At the rVV10 level, a sheet of NbMoS2Se2 [C2/m] (1 layer) (remark: doubtful) shows a work function of 5.8 eV.
At the DFT-PBEsol level, a (10-10)-oriented surface of ScAg3Zn2 [P63/mmc] (7.7 Å slab) shows a γ_surf of 1.3 J/m^2.
According to HISS, Hf2TiGeO8 [P2] has a calculated widest band gap in the vicinity of the Fermi level of 5.670 eV and a calculated electronic gap between occupied and empty levels of 5.670 eV.
According to HSEsol, a film, in (110) orientation, of Zr2TaFe (thickness ≈ 9 Å, Mn substituted for the outermost Fe) has a calculated electronic band gap of 0.0 eV.